Simulation summary

Ru at the bcc Mo Σ5 (310)[001] symmetric tilt GB (most favorable segregation site, 1 solute per 0.78 nm²) was studied in r²SCAN, where its shortest Ru-Mo distance from the solute equals 2.50 Å, its Q_Bader(Ru solute) equals -0.82 e and its atomic volume of the Ru solute (Voronoi) equals 16.1 Å3.